DFT results

[r2SCAN] Ir3Fe3Cu2 [Cmmm], (001)-plane biaxial strain: -3.6%: magnetization M = 1.4 μB per atom
[PBEsol] CeAs5 [P21/m]: magnetization M = 0.1 μB per atom
[r2SCAN+rVV10] Sr3NiO4 [Pm-3m], lattice fixed to that of Sr3PbO4: magnetization M = 0.2 μB per atom
[r2SCAN] PrMnTiSn2 [I-4m2] (remark: doubtful): magnetization M = 0.9 μB per atom
[LDA] Cd6Co [R-3]: magnetization M = 0.1 μB per atom
[HSE06] CoCu3 [Pm-3m], spins tetrahedral: magnetization M = 0.0 μB per atom
[HSE06] ordered MnAl1.5Ga1.5 [C222], (001)-plane biaxial strain: +2.4%, cell clamped out of plane: magnetization M = 0.9 μB per atom
[WC] LaVNO [P4/mmm]: magnetization M = 0.0 μB per atom